Computed values

With DFT-PBEsol, we obtain for PtMn2Ni2 (P4/m) (1 + 1 superlattice) a magnetic moment of 1.66 μB/atom.
With DFT (r2SCAN), we obtain for Cu3Ir (No. 194) a density of states within about 0.4 eV of the Fermi level of 0.855 states/eV per atom.
Calculations on HfNiAuSi2 (No. 119) with DFT (r2SCAN) yield a formation energy of -0.43 eV/atom.
Calculations on a two-dimensional crystal of cadmium(II) bromide (CdBr2) (bilayer, 180° twist, Br on top of Br) with PBEsol+D3 yield an ionization potential of 7.32 eV.